Simulation summary

- Ca2SbAt in R-3m, 121Sb Mössbauer spectrum: r2SCAN+rVV10 Sb Mössbauer isomer shift with respect to InSb 1.64 mm/s, Sb quadrupole coupling constant -1.97 mm/s, electric field gradient Vzz at Sb 4.49 ×10²¹ V/m², EFG asymmetry parameter η at the Sb site 0.00
- Nb₂NiSe₂S₄ in C2/m, no. 12: r2SCAN+rVV10 colour parameter L* 66, color coordinate a* 0.00, CIELAB b* 0.00, chroma in the CIE L*a*b* colour space 0.00
- LaRhIr₂ in R3̄m, no. 166: r2SCAN La 5d PDOS at EF (states/eV/La atom) 0.30, La 4f PDOS at EF (states/eV/La atom) 0.063, Rh 4d PDOS at EF (states/eV/Rh atom) 1.04, Ir 5d PDOS at EF (states/eV/Ir atom) 1.01
- Zr₄P₃S in R3̄m, no. 166: r2SCAN optical reflectivity R at 450 nm 39 %, optical reflectivity R at 550 nm 47 %, optical reflectivity R at 633 nm 57 %, optical reflectivity R at 650 nm 60 %